Computed values

amorphous SiBCN with 8 at.% H (Si28B24N54C8H10 model), reaction B-C + HF → B-F + H-C of one molecule with one B-C bond, at one 1.61 Å bond picked as typical, with the attacked B bonded to 2 N and 1 C, and the leaving C to 1 B and 3 Si at angles of 102°, 110° and 132° to the bond / PBE0-D3(BJ) on r2SCAN+rVV10 geometries (remark: the glass is a bond-switching model; this glass's gap and easiest reactions may be those of defects) / calculated Eg(Γ) before the molecule arrives 4.30 eV / calculated Γ-point band gap of the supercell in the pre-reaction complex 4.32 eV / calculated electronic gap of the cell at k = 0 in the transition state (TS) 4.27 eV / calculated Γ-point electronic gap of the cell in the reaction's final state 4.29 eV
a-SiCN:H (39 at.% H, Si36N22C28H54), reaction Si-N + HF → Si-F + H-N of one molecule with one Si-N bond, at one 1.79 Å bond picked for a low product, with the attacked Si bonded to 4 N, and the leaving N to 3 Si at angles of 112° and 127° to the bond / PBE0-D3(BJ) on r2SCAN+rVV10 geometries (remark: the glass is a bond-switching model) / calculated Eg(Γ) before the molecule arrives 5.46 eV
phosphosilicate glass with one P to eight Si (modelled as Si32P4O74), reaction Si-O + H2 → Si-H + H-O of one molecule with one Si-O bond, at one 1.63 Å bond picked for a low transition state, with the attacked Si bonded to 4 O, and the leaving O to 2 Si at an angle of 132° to the bond / PBE0-D3(BJ) on r2SCAN+rVV10 geometries (remark: the glass is a bond-switching model) / calculated Eg(Γ) before the molecule arrives 7.85 eV / calculated Γ-point band gap of the supercell in the pre-reaction complex 7.91 eV / calculated electronic gap of the cell at k = 0 in the transition state (TS) 7.95 eV / calculated Γ-point electronic gap of the cell in the reaction's final state 7.92 eV
amorphous SiO2 of low density, reaction Si-O + HF → Si-F + H-O of one molecule with one Si-O bond, at one 1.62 Å bond picked as typical, with the attacked Si bonded to 4 O, and the leaving O to 2 Si at an angle of 129° to the bond / PBE0-D3(BJ) on r2SCAN+rVV10 geometries (remark: the glass is a bond-switching model) / calculated Eg(Γ) before the molecule arrives 8.21 eV / calculated Γ-point band gap of the supercell in the pre-reaction complex 8.30 eV / calculated electronic gap of the cell at k = 0 in the transition state (TS) 8.16 eV / calculated Γ-point electronic gap of the cell in the reaction's final state 8.19 eV
vitreous HfO2, reaction Hf-O + H2 → Hf-H + H-O of one molecule with one Hf-O bond, at one 1.91 Å bond picked for a low product, with the attacked Hf bonded to 6 O, and the leaving O to 2 Hf at an angle of 140° to the bond / PBE0-D3(BJ) on r2SCAN+rVV10 geometries (remark: a learned potential made the glass; the attacked bond doesn't fully break) / calculated electronic gap of the cell at k = 0 in the transition state (TS) 5.73 eV / calculated Γ-point electronic gap of the cell in the reaction's final state 5.84 eV
hydrogenated amorphous silicon carbide (SiC:H) with 42% H (modelled as Si40C44H60), reaction Si-CH3 + NH3 → Si-NH2 + CH4 of one molecule with one Si-CH3 bond, at one 1.86 Å bond picked for a low product, with the attacked Si bonded to 4 C, and the leaving C to 3 H and 1 Si at angles of 107°, 113° and 114° to the bond / PBE0-D3(BJ) on r2SCAN+rVV10 geometries (remark: the glass is a bond-switching model) / calculated Eg(Γ) before the molecule arrives 4.35 eV / calculated Γ-point band gap of the supercell in the pre-reaction complex 4.36 eV / calculated electronic gap of the cell at k = 0 in the transition state (TS) 3.68 eV / calculated Γ-point electronic gap of the cell in the reaction's final state 4.36 eV
borophosphosilicate glass (Si28B6P4O75, B:P:Si = 3:2:14), reaction B-O + HCl → B-Cl + H-O of one molecule with one B-O bond, at one 1.36 Å bond picked as typical, with the attacked B bonded to 3 O, and the leaving O to 1 B and 1 Si at an angle of 137° to the bond / PBE0-D3(BJ) on r2SCAN+rVV10 geometries (remark: the glass is a bond-switching model) / calculated Eg(Γ) before the molecule arrives 7.73 eV / calculated Γ-point band gap of the supercell in the pre-reaction complex 7.81 eV
amorphous SiN:H network in which H makes up 20% of the atoms (Si44N62H26 cell), reaction Si-H + H2 → Si-H + H2 of one molecule with one Si-H bond, at one 1.45 Å bond picked as typical, with the attacked Si bonded to 1 H and 3 N, and the leaving H to 1 Si / r2SCAN+rVV10 (remark: the glass is a bond-switching model) / calculated Eg(Γ) before the molecule arrives 3.98 eV / calculated Γ-point band gap of the supercell in the pre-reaction complex 4.04 eV / calculated Γ-point electronic gap of the cell in the reaction's final state 3.98 eV
organosilica glass (SiCOH) with equimolar CH3 and Si (model composition Si22C22O33H66), reaction Si-CH3 + H2 → Si-H + CH4 of one molecule with one Si-CH3 bond, at one 1.84 Å bond picked as typical, with the attacked Si bonded to 3 O and 1 C, and the leaving C to 3 H and 1 Si at angles of 110°, 111° and 113° to the bond / PBE0-D3(BJ) on r2SCAN+rVV10 geometries (remark: the glass is a bond-switching model) / calculated Eg(Γ) before the molecule arrives 7.65 eV / calculated Γ-point band gap of the supercell in the pre-reaction complex 7.73 eV / calculated electronic gap of the cell at k = 0 in the transition state (TS) 6.37 eV / calculated Γ-point electronic gap of the cell in the reaction's final state 7.68 eV
vitreous HfSiO4, reaction Hf-O + HCl → Hf-Cl + H-O of one molecule with one Hf-O bond, at one 2.11 Å bond picked as typical, with the attacked Hf bonded to 6 O, and the leaving O to 1 Si and 2 Hf at angles of 92° and 135° to the bond / PBE0-D3(BJ) on r2SCAN+rVV10 geometries (remark: a learned potential made the glass) / calculated Eg(Γ) before the molecule arrives 6.57 eV / calculated Γ-point band gap of the supercell in the pre-reaction complex 6.40 eV
amorphous Al2O3, reaction Al-O + CH3OH → Al-OCH3 + H-O of one molecule with one Al-O bond, at one 1.81 Å bond picked as typical, with the attacked Al bonded to 4 O, and the leaving O to 4 Al at angles of 105°, 106° and 109° to the bond / r2SCAN+rVV10 (remark: a learned potential made the glass) / calculated Eg(Γ) before the molecule arrives 4.31 eV / calculated Γ-point band gap of the supercell in the pre-reaction complex 4.30 eV / calculated Γ-point electronic gap of the cell in the reaction's final state 4.09 eV
low-k organosilicate glass (SiCOH) with a 2:3 CH3:Si ratio (Si27C18O45H54 supercell), reaction Si-CH3 + HBr → Si-Br + CH4 of one molecule with one Si-CH3 bond, at one 1.83 Å bond picked for a low transition state, with the attacked Si bonded to 3 O and 1 C, and the leaving C to 3 H and 1 Si at angles of 110°, 110° and 113° to the bond / r2SCAN+rVV10 (remark: the glass is a bond-switching model) / calculated Eg(Γ) before the molecule arrives 6.13 eV / calculated Γ-point band gap of the supercell in the pre-reaction complex 5.98 eV / calculated electronic gap of the cell at k = 0 in the transition state (TS) 4.18 eV / calculated Γ-point electronic gap of the cell in the reaction's final state 5.91 eV
amorphous SiOCN with 11 at.% H (Si40O40N18C10H14 model), reaction Si-N + HF → Si-F + H-N of one molecule with one Si-N bond, at one 1.72 Å bond picked as typical, with the attacked Si bonded to 2 O and 2 N, and the leaving N to 3 Si at angles of 122° and 127° to the bond / PBE0-D3(BJ) on r2SCAN+rVV10 geometries (remark: the glass is a bond-switching model) / calculated Eg(Γ) before the molecule arrives 6.04 eV / calculated Γ-point band gap of the supercell in the pre-reaction complex 6.04 eV